| Formula | Case | Method | Remark | Nitrogen 1s ionisation energy referred to the vacuum level and calibrated against one measured line [eV] | N 1s chemical shift referenced to the substrate's own N 1s line [eV] | Initial-state part of BE(N 1s) − BE(substrate N 1s) [eV] | Final-state contribution to the N 1s core-level shift relative to the substrate peak [eV] |
|---|---|---|---|---|---|---|---|
| β-Si3N4 (0001) with surface densities of 6.0 nm⁻² for OH and 6.0 nm⁻² for NH | surface N atom (bonded to H and 2 Si; accepting an H bond from O, donating an H bond to O; 1.4 Å below the surface's top heavy atom; one of 9 alike) | r²SCAN ΔSCF on r²SCAN+rVV10 geometries | its lab check passed, but had no case like this; the surface is metastable, as it has a lower form | 403.61 | 0.78 | 0.27 | 0.51 |